DFT results

## ordered Sr0.5Ca0.5PtZn [P-3m1]
r2SCAN results
interband part of Im ε(ω) at a photon energy of 3 eV: 8.6
interband part of Im ε(ω) at a photon energy of 5 eV: 3.3

## Ra2YbNbO6 [Fm-3m]
r2SCAN results
shortest Nb–O distance: 2.01 Å
shortest Yb–O distance: 2.23 Å
shortest Ra–O distance: 3.00 Å

## YCu4P3 [P4/nmm]
r2SCAN results
remark: metallic, and in good metals electrons carry most of the heat
bulk-to-shear modulus ratio: 2.59
longitudinal wave speed c_L: 5.45 km/s
transverse elastic wave velocity v_t: 2.75 km/s
mean sound speed: 3.09 km/s
Debye temperature: 376 K
κ_min: 1.0 W m⁻¹ K⁻¹

## K6O2S [C2/m]
r2SCAN+rVV10 results
heat of formation: -1.16 eV/atom

## Ni2Cu3Au4 [C2/m]
r2SCAN results
DOS at E_F with SOC: 0.44 per eV per atom

## Pt4ZnSi3 [Pm]
r2SCAN results
reflectance at 450 nm: 49 %
reflectance at 550 nm: 46 %
reflectance at 633 nm: 47 %
reflectance at 650 nm: 47 %

## Ta2Ru3Pd3 [Pmmm]
r2SCAN results
mean Bader atomic volume of tantalum: 12.6 Å3
mean Bader atomic volume of ruthenium: 15.6 Å3
mean Bader atomic volume of palladium: 15.4 Å3

## Ni3MnSe4 [P-43m]
r2SCAN results
V/N: 19.4 Å^3/atom